Task: estimate the r²SCAN result for hexagonal InBiO2 in P6_3/mmc (-2.4% isotropic strain within the (11-20) plane) (remark: without LO-TO splitting).
Answer: top zone-centre optical mode 561 1/cm

Task: estimate the r²SCAN result for tetragonal In2SnS in I-42d ((001) in-plane biaxial strain of +1.5%, no out-of-plane cell relaxation) (remark: without LO-TO splitting).
Answer: top zone-centre optical mode 211 1/cm

Task: estimate the r²SCAN result for tetragonal Ga4As2BiP in I-4 (remark: without LO-TO splitting).
Answer: top zone-centre optical mode 329 1/cm

Task: estimate the PET-OMAD-S (machine-learned potential) result for hexagonal CsNaSe in P-6m2 (remark: without LO-TO splitting).
Answer: top zone-centre optical mode 205 1/cm